According to r²SCAN, Zr$_2$Ru$_5$InSi$_2$ [No. 127] has a lightness in the CIE L*a*b* color space of 77, a CIELAB a* of 0.00, a b* of 0.00 and a C* of 0.00. At the r²SCAN level, ScMgPd$_2$Al$_4$ [No. 38] shows a lightness in the CIE L*a*b* color space of 79, a CIELAB a* of 1, a b* of -2 and a C* of 2. At the r²SCAN level, Sr2Cu2AsP [P-6m2] shows a lightness in the CIE L*a*b* color space of 74, a CIELAB a* of -3, a b* of 1 and a C* of 3. According to r²SCAN, Ti2FePd [P4/mmm] has a lightness in the CIE L*a*b* color space of 76, a CIELAB a* of 2, a b* of 2 and a C* of 3. At the r²SCAN level, Hf$_5$CN$_4$ [No. 166] shows a lightness in the CIE L*a*b* color space of 94, a CIELAB a* of -7, a b* of 33 and a C* of 34. At the r²SCAN level, ZrTi$_2$Co [No. 123] shows a lightness in the CIE L*a*b* color space of 80, a CIELAB a* of 1, a b* of 1 and a C* of 1. At the r²SCAN level, YRh$_2$Ge$_2$ [No. 129] shows a lightness in the CIE L*a*b* color space of 76, a CIELAB a* of 7, a b* of 5 and a C* of 9. According to r²SCAN, Sc$_2$TaC$_3$ [No. 12] has a lightness in the CIE L*a*b* color space of 71, a CIELAB a* of 3, a b* of 3 and a C* of 4.